crystal	system	method	remark	principal ⁶⁹Ga hyperfine value (smallest in size) [MHz]	principal ⁶⁹Ga hyperfine value (middle in size) [MHz]	principal ⁶⁹Ga hyperfine value (largest in size) [MHz]
GaN	pair made of an arsenic substitutional on nitrogen and a fluorine substitutional on nitrogen, charge +1, spin 1/2, about C1 symmetry, nucleus: Ga with 2 N at 1.92 Å and 1 As at 2.28 Å, with the most spin	HSE06 hybrid DFT	this charge is never the stable one; the isotropic part lacks core polarization	1213	1213	1469